r2SCAN + SOC predicts that Ti₂VZn (P4/mmm, tetragonal) has an orbital moment μ_L of V for spins parallel to the c axis of -0.022 Bohr magnetons and a vanadium orbital moment m_orb for S ∥ a of -0.021 Bohr magnetons.